DFT results

| compound | system | functional | remark | infrared band strength per cell for out-of-plane polarisation [km/mol] |
|---|---|---|---|---|
| otherwise H-covered Si(110) | band of the bend of SiH bonded to three Si (2 modes per cell) at the reacting site after the step Ge2H6(g) → Ge2H5* + H* (at two bonded surface atoms (bare Si and bare Si)), 1.3 nm² cell | rev-vdW-DF2 | not checked against measurements; the product may have lower forms | 31 |
| OH-terminated α-cristobalite SiO<sub>2</sub>(101) with 4.9 single Si-OH groups per nm² | band of the bend of OH bonded to Si and Zn (one mode per cell) at the reacting site before the step Zn-O-H* + HfCl4 → Zn-O-HfCl3* + HCl (earlier: ZnMe2 binds at O-H and loses Me as CH4, then H2O replaces the grafted group's Me with OH, releasing CH4), computational cell 1.6 nm² in area | PBEsol | not checked against measurements | 28 |
| hydroxyl-terminated monoclinic HfO<sub>2</sub>(-111) with 2.3 terminal and 2.3 bridged OH per nm² | band of the torsion of OH bonded to Hf (mixed with the Hf-O stretch of OH bonded to Hf; motion of the slab's own bonds; 2 modes per cell) at the reacting site before the step O-H* + MoF6 → O-MoF5* + HF, computational cell 1.3 nm² in area | r2SCAN+rVV10 | not checked against measurements; other bonds also changed, which the equation doesn't show; less sure, as it couples to atoms that were held | 56 |
| hydroxylated α-Al2O3(0001), with 15.3 bridging OH per nm² | band of the antisymmetric C-H stretch of CH3 bonded to C (mixed with the C-H stretch of CH2 bonded to two C; 2 modes per cell) at the reacting site after the step O-H* + Si(nPr)Cl3 → O-Si(nPr)Cl2* + HCl, 1.4 nm² cell | r2SCAN+rVV10 | not checked against measurements; the product may have lower forms | 11 |
| amorphous InGaZnO<sub>4</sub> slab bearing 6.9 OH per square nanometer of surface | band of the torsion of OH bonded to Ga (one mode per cell) at the reacting site after the step O-H* + AlMe3 → O-AlMe2* + CH4, computational cell 1.2 nm² in area | r2SCAN+rVV10 | not checked against measurements; one small patch, and a learned potential made the glass; the product may have lower forms | 17 |
| Ru(0001) surface with a (2×2) overlayer of O in hcp hollows at 0.25 ML coverage | band of the bend of CH bonded to two C and Pt (the 6th highest in wavenumber of 7 such; 2 modes per cell) at the reacting site after the step Pt(MeCp)Me3 → Pt(MeCp)Me2* + Me*, computational cell 1.0 nm² in area | PBEsol | not checked against measurements; the product may have lower forms | 4.4 |
| β-Si<sub>3</sub>N<sub>4</sub>(0001) with 6.0 NH<sub>2</sub>/nm² and 6.0 NH/nm² | band of the bend of CH bonded to two C (mixed with the C-C stretch of CH bonded to two C; the 4th highest in wavenumber of 9 such; one mode per cell) at the reacting site after the step N-H* + SiPh(OMe)3 → N-SiPh(OMe)2* + MeOH, computational cell 1.5 nm² in area | PBEsol | not checked against measurements; the product may have lower forms | 1.2 |